Calculated properties

F_O-In_Hf in monoclinic hafnium oxide (charge +1, spin 1/2, on the O site with 3 Hf at a mean 2.08 Å, about C1 symmetry, nucleus: F with 2 Hf at 2.13 to 2.15 Å and 1 In at 2.38 Å, part of the defect, 2.8 Å from the atom with the most spin) was studied in DFT-HSE06 (remark: in a test radical the isotropic part was over 25% off the all-electron value), where its principal fluorine-19 hyperfine coupling closest to zero equals 5.79 MHz, its principal fluorine-19 hyperfine coupling of intermediate magnitude equals -6.14 MHz, its principal value of A(¹⁹F) with the largest magnitude equals -6.73 MHz and its core-polarization contribution to the isotropic ¹⁹F hyperfine constant equals -0.77 MHz.

F_O-v_Mg in magnesium oxide (Fm-3m) (charge 0, spin 1/2, about C4v symmetry, nucleus: F with 5 Mg at 2.07 to 2.18 Å, part of the defect, 4.31 Å from the atom with the most spin) was studied in DFT-HSE06 (remark: HSE06, which gave the structure, may spread the hole too far; in a test radical the isotropic part was over 25% off the all-electron value), where its principal fluorine-19 hyperfine coupling closest to zero equals -0.26 MHz, its principal fluorine-19 hyperfine coupling of intermediate magnitude equals -0.26 MHz, its principal value of A(¹⁹F) with the largest magnitude equals 2.29 MHz and its core-polarization contribution to the isotropic ¹⁹F hyperfine constant equals 0.02 MHz.